Simulation summary

With DFT (PBEsol), we obtain for CdZn4S4Se (space group R3m) a volume of 20.8 Å³/atom.